First-principles data

the Al3Hf4(21-31) surface [P6/mmm, No. 191] was studied in r2SCAN, where its surface energy per unit area equals 2.15 J/m².
the ZrSc3O(111) surface [Cm, No. 8] was studied in r2SCAN, where its surface energy per unit area equals 1.52 J/m².
The (10-12) surface of ScTi [P-6m2] was studied in r2SCAN+rVV10, where its surface energy per unit area equals 1.67 J/m².
the Bi2GaBa(102) surface [I4/mmm, No. 139] was studied in r2SCAN+rVV10, where its surface energy per unit area equals 0.50 J/m².
Within r2SCAN, the (110) surface of Mn3FeAl4 [P4/mmm] is found to have a surface energy per unit area of 1.74 J/m².
The (101) surface of Cu2InTe3 [Cc] was studied in r2SCAN+rVV10, where its surface energy per unit area equals 0.53 J/m².
the MgSbF5(011) surface [P21/c, No. 14] was studied in r2SCAN+rVV10, where its surface energy per unit area equals 0.52 J/m².
The (10-11) surface of Tb5NiPb3 [P63/mcm] (no spin) was studied in r2SCAN, where its surface energy per unit area equals 1.12 J/m².